Q: What does DFT (LDA) give for Hf substituting for Ba in BaLaSi2 (P21/m) (1 in 8) (remark: doubtful: it includes the strain energy of another functional's geometry)?
A: The substitution energy E_sub is 1.60 eV.

Q: What does DFT-HSE06 give for a Bi dopant on a Te site in Pb4S2SeTe (Pmm2) (site fraction 1/4) (remark: doubtful: it includes the strain energy of another functional's geometry)?
A: The substitution energy E_sub is 1.73 eV.